Simulation summary

Formula	Symmetry	System	Functional	Remark	net magnetic moment of the simulation cell (spin only) [Bohr magnetons]	Largest atomic spin magnetic moment [Bohr magnetons]
gahnite (zinc aluminate)	-	Be_Al defect, sublattice concentration 1/8	GGA-PBEsol	doubtful: the moment doesn't fit the electron count, so bands are partly filled on this k-mesh	0.532	0.052
monoclinic Co3Se4O10Cl2	C2/m, monoclinic	In_Co defect (site 1 of 2), sublattice concentration 1/6	r²SCAN	-	14	2.582